First-principles data

crystal	symmetry	system	method	mean outward shift of the defect site's first shell of neighbours [Å]	largest shift of a host atom [Å]
Cd2ZnSSe2	Pm	neutral Zn vacancy (next to 2 S and 2 Se), 48-atom cell	DFT-r2SCAN	-0.011	0.176
In4Al3P6As	P1, #1	neutral indium-site vacancy (V_In) (site 1 of 4), 28-atom supercell	DFT-r2SCAN	-0.447	0.795